DFT results

ordered Mg0.75Zn0.25Se (space group No. 215); DFT (r2SCAN); mass density 3.72 g/cc; decomposition energy (negative if stable) 15 meV atom⁻¹; E_coh 3.39 eV/atom
Mg36TcIr17 (space group No. 123), (111) surface; DFT (r2SCAN); surface energy γ 1.66 J m-2
Ti3In (space group P21/m); DFT (r2SCAN); formation enthalpy -0.19 eV/atom
K2Ti2O5 (space group No. 12); r2SCAN+rVV10; incompressibility 71 GPa
Gd3GaO6 (space group Cmc21); hybrid DFT (HSE06); calculated energy band gap 5.28 eV
Sc2Mg2Ni (space group No. 139); DFT (r2SCAN); net spin moment 0.00 μB/atom
Bi3AsTe3 (space group No. 11); r2SCAN+rVV10; formation enthalpy -0.13 eV/atom
LaRh3B2 (space group P6/mmm); DFT (PBEsol); incompressibility 218 GPa